4H-SiC (11-20) surface with all dangling bonds capped by H, reaction H(g) + H* → H2(g) (abstraction by a radical) at a surface Si atom, 1.07 nm² surface cell by ωB97M-V//r2SCAN+rVV10 (remark: r2SCAN+rVV10 missed its lab check on barriers; no saddle was found) → overall energy barrier including desorption (largest rise from any state to a later one) 0.07 eV